Computed values

At the PBEsol level, ordered In0.5Ga0.5N [P3m1] (biaxially strained by +2% in the (10-10) plane) shows an atomic volume of 13.7 Å³/atom.